Calculated properties

r2SCAN meta-GGA run on SrPdIn2 (Cmcm), dilute Au solute (remark: it replaces Pd; with a chemical potential of -0.93 eV for the replaced atom) finished: heat of solution from its element = -0.63 eV
r2SCAN+rVV10 run on Zn(HSeO3)2·2H2O (P21/c) finished: layer electron affinity = 2.04 eV, layer thickness between outermost nuclei = 5.10 Å, layer spacing in the crystal = 6.07 Å, shortest contact between layers = 1.73 Å